Calculated properties

- CaBe11Se12 (P-31m): r2SCANh calculated smallest direct gap 1.24 eV, crystal density 4.61 g/cm³, energy above the convex hull of competing phases 588 meV per atom
- LuAcS3 (Cmcm): HSE06 calculated smallest direct gap 2.24 eV, calculated band gap including spin-orbit coupling 1.69 eV
- CsTaF6 (cesium hexafluorotantalate) (R-3, no. 148): HSE06 calculated smallest direct gap 8.67 eV
- ordered KTa0.5Nb0.5O3 (R3, no. 146): HSE06 calculated smallest direct gap 5.88 eV, calculated band gap including spin-orbit coupling 5.74 eV, crystal density 4.87 g/cm³, energy above the convex hull of competing phases 8 meV per atom; vs expt.: KTa0.5Nb0.5O3 (alloy): band gap = 3.6 eV
- Fe3(BO3)2 (Pnnm, no. 58): HSE06 calculated smallest direct gap 3.27 eV, crystal density 4.36 g/cm³, energy above the convex hull of competing phases 3 meV per atom
- BaNiO2 (Cmcm, no. 63): r2SCAN+U calculated smallest direct gap 1.71 eV, calculated band gap including spin-orbit coupling 1.71 eV
- HP-bismuth oxide: HSE06 calculated smallest direct gap 2.73 eV, calculated band gap including spin-orbit coupling 2.62 eV, crystal density 9.48 g/cm³, energy above the convex hull of competing phases 51 meV per atom; vs expt.: Bi2O3 (cubic): band gap = 2.9 eV (300 K, approximate); Bi2O3 (monoclinic, P21/c): density = 9200 kg/m³; Bi2O3 (β, tetragonal, P-421c): band gap = 2.58 eV
- CsBa3(CN2)(N3)F4 (P-42m, no. 111): HSE06 calculated smallest direct gap 4.11 eV